First-principles data

Task: estimate the HISS result for a V_O–N complex (2 N in place of 2 O next to the vacancy) near the a-SiO2/a-InGaZnO4 interface in model 2 (distance from interface 2 into the amorphous InGaZnO4: 0.5 Å) (remark: one site in one model; shallow levels aren't counted; involves a charge at which two N have bonded as N2 or its anion; the defect moves or rebonds away from this site; a nearby site is lower; a lower state of another sort isn't counted; includes a wider rearrangement of the stack).
Answer: equilibrium trap charge state with E_F at E_v of a-InGaZnO4 6 e